{"compound": "Ti2NbTa2C5", "space_group": "#44", "method": "GGA-PBEsol", "DOS near E_F (about ±0.2 eV) [states/eV per atom]": 0.329}